Simulation summary

monoclinic ZnCdSe2 [No. 8] | Stillinger-Weber (force field) | volume per atom: 25 Å³/atom
orthorhombic Ga5P2As3 [No. 44], +1% uniaxial strain along [010] | GFN1-xTB (tight binding) | E_strained − E_unstrained: 0.643 meV per atom | applied uniaxial stress (σ > 0 for tension): 0.877 GPa